DFT results

Task: estimate the r²SCAN+rVV10 result for tricarbonyl(2,3-dimethylbutadiene)ruthenium adsorbed on bare W(110) (coverage 0.88 per nm², intact) (remark: at best metastable, as a reacted form is lower in r2SCAN+rVV10).
Answer: substrate deformation energy E_def,sub 0.78 eV, E(adsorbate in adsorbed geometry) − E(relaxed free adsorbate) 5.51 eV, interaction term of the adsorption energy, with adsorbate and surface in their deformed geometries -12.04 eV and nonlocal dispersion contribution to the adsorption energy -1.17 eV

Task: estimate the transition-state theory on rev-vdW-DF2//r²SCAN+rVV10 result for the reaction [C4H10N]H* + RuO4 → [C4H10N]ORuO2(OH)* at a full inhibitor layer of butylamine (bound by BuNH2 → C4H11N*; 1.7 per nm²) on amorphous Si3N4 with 4.3 NH2 and 4.3 NH per nm² (1.16 nm² cell, gas at 10 Pa) (remark: not checked against measurements; its edge-sharing tetrahedra may be unusually reactive; its electronic state is in doubt; one patch of a glass that a learned potential made; the adsorbed precursor is ionized, so this holds only at about one per cell; the slab has a lower form; with estimated vibrations).
Answer: log10 of the site-normalized net reaction rate in s⁻¹ at 150 °C, with competing channels neglected 1.5, log10 of the site-normalized net reaction rate in s⁻¹ at 250 °C, with competing channels neglected 1.8 and log10 of the site-normalized net reaction rate in s⁻¹ at 350 °C, with competing channels neglected 1.4

Q: What does B2GP-PLYP-D3(BJ)//ωB97X-D3(BJ) give for the gas-phase dissociative ionization e⁻ + NEtMe2 → CH3N(CH2)CH2CH3 + H⁺ + 2 e⁻ (parent molecule: ethyldimethylamine) (remark: this method's mean absolute error is over its lab check's limit)?
A: The thermodynamic threshold energy at 0 K is 17.38 eV.

Task: estimate the PBEsol ΔSCF on r²SCAN+rVV10 geometries result for an S atom (in F3S; bonded to 3 F, and to Ru of the surface) of reacted SF6 (split into F3S (on Ru) and 3 × F (on Ru)) on bare Ru(0001) (coverage 0.99 per nm²) (remark: not checked against measurements; other products may be lower).
Answer: sulfur 2p3/2 core-electron binding energy shift (ΔCEBE) from S bonded to 6 F in gaseous SF6, after addition of the work function of the surface without adsorbate -7.40 eV

Task: estimate the ωB97X-D3(BJ) result for gaseous SnF3Cl⁻ (doublet, anion of: chlorotrifluorotin).
Answer: Hirshfeld charge q(Sn) 0.46 e, algebraically smallest Hirshfeld charge of an individual fluorine atom -0.38 e, maximum F partial atomic charge (Hirshfeld) -0.35 e, Hirshfeld charge q(Cl) -0.38 e, Hirshfeld atomic spin population of tin 0.53 and minimum Hirshfeld atomic spin population ρs(F) 0.04

Task: estimate the rev-vdW-DF2 result for thiophene adsorbed on bare NiSi(010), in the setting Pnma, whose b is the shortest axis (coverage 0.89 per nm², intact) (remark: not checked against measurements; may include a relaxation of the slab itself; the thin slab distorts; the surface is metastable, as it has a lower form).
Answer: adsorption energy (negative if bound) -1.96 eV

Q: What does optB88-vdW//rev-vdW-DF2 give for the CH3C + O → CH2C + OH reaction with all species adsorbed on Mo(110) (remark: the same calculation in rev-vdW-DF2 missed its lab check)?
A: The Ea relative to separately adsorbed reactants is 1.67 eV.

Task: estimate the ωB97M-V//r²SCAN+rVV10 result for the etch step (*Si)SiF3 + HCl(g) → *SiH + SiClF3(g) (HCl breaking the last Si-Si back bond; once the site has reacted with 2 HF) on Si(111) capped by a monolayer of H, one on each topmost Si (1.15 nm² cell) (remark: not checked against measurements; other bonds change too; the product probably lies well above its usual form).
Answer: reaction energy from the separated reactants to the separated products -0.41 eV

Task: estimate the r²SCAN+rVV10 result for Cd-site Al (Al(Cd)) in hexagonal CdS.
Answer: dNN(Al–S) at q = +1 2.28 Å and Al dopant offset from the lattice site at q = +1 0.02 Å

Q: What does r²SCAN+rVV10 give for one N2 molecule in amorphous SiC:H with a hydrogen content of 42 at.% (simulation cell Si40C44H60) (at one cell's bottleneck, centred 1.63 Å from the nearest atom of the undisturbed glass, closest contact N to H 2.06 Å) (remark: the glass is a bond-switching model; the top is approximate, as no saddle converged)?
A: The hop length d over the migration barrier is 4.4 Å, the net displacement of the most displaced host atom in the barrier-crossing event is 0.5 Å, the barrier height of that single hop above the higher of its two minima, at coarser numerical settings is 0.49 eV and the ΔE‡ for that one hop from the deeper to the shallower site (coarser settings) is 0.77 eV.

Task: estimate the optB88-vdW//r²SCAN+rVV10 result for the reaction O-H* + Mo(MeCp)(CO)2(NO) → O-Mo(CO)2(NO)* + MeCpH (Mo(MeCp)(CO)2(NO) = dicarbonyl(methylcyclopentadienyl)(nitrosyl)molybdenum) on amorphous SiO2 film surface with an areal OH density of 4.1/nm² (1.45 nm² cell) (remark: not checked against measurements; one patch of a glass that a learned potential made; the slab has a lower form).
Answer: ΔE_rxn (separated reactants → adsorbed products) -0.67 eV, reaction energy from the separated reactants to the separated products 0.36 eV and desorption energy of the gaseous by-product 1.02 eV

Q: What does transition-state theory on optB88-vdW//r²SCAN+rVV10 give for the reaction [C4H9S]* + Ru(tmm)(CO)3 → [C4H9S]Ru(tmm)(CO)2* + CO (Ru(tmm)(CO)3 = tricarbonyl(trimethylenemethane)ruthenium) at a full inhibitor layer of butanethiol (bound by BuSH → C4H9S* + ½ H2; 6.1 per nm²) on clean Co(0001) (1.47 nm² cell, gas at 10 Pa) (remark: not checked against measurements; from a constrained structure, not a true saddle; the final products' energy is unknown; with estimated vibrations)?
A: The log10 of the site-normalized net reaction rate in s⁻¹ at 150 °C, with competing channels neglected is -87.6, the log10 of the site-normalized net reaction rate in s⁻¹ at 250 °C, with competing channels neglected is -71.1 and the log10 of the site-normalized net reaction rate in s⁻¹ at 350 °C, with competing channels neglected is -59.9.

Task: estimate the B3LYP-D4/C-PCM result for the aqueous cleavage of the Si-O bond of Si(CH2Cl)(OH)2-OSiH3 (a cluster model of a low-k film or a silane's monolayer) by HF2⁻ (3 further explicit waters, etchant at 1 mol/L, associative path) (remark: this method missed its lab check).
Answer: free energy rise between the two structures that determine the ωB97M-V barrier (25 °C) 66.5 kJ mol⁻¹

Task: estimate the transition-state theory on ωB97M-V//PBE0-D3(BJ) result for the gas-phase reaction AlBr3 + HF → AlFBr2 + HBr (remark: not checked against measurements; the saddle lies below the separated products; the reactants first form a complex; the barrier from the reactants' complex may be much higher).
Answer: log10 of the pseudo-first-order rate constant in s⁻¹ at 100 Pa of co-reactant and 200 °C 6.8, log10 of the pseudo-first-order rate constant in s⁻¹ at 100 Pa of co-reactant and 300 °C 6.2 and log10 of the pseudo-first-order rate constant in s⁻¹ at 100 Pa of co-reactant and 400 °C 5.7

Task: estimate the r²SCAN result for the Ti-H pair (Ti(Si)–H(i)) in 4H-CSi (4H polytype, charge -1, Cs symmetry, local vibrational mode: the highest of 3, mainly a stretch of Ti-H).
Answer: fraction of the mode's kinetic energy localized on the defect's H atom 0.98 and inclination to the c axis of the motion of the hydrogen atom in the defect 66 deg

Q: What does LAK on r²SCAN geometries give for a Zn atom (bonded to 5 O at 2.00 to 2.26 Å) in amorphous In-Ga-Zn oxide (In:Ga:Zn = 3:1:2) (defect-free, quenched sample 5) (remark: such values missed their lab check; a learned potential made the glass)?
A: The ⁶⁷Zn NQCC (C_Q) is -8.4 MHz.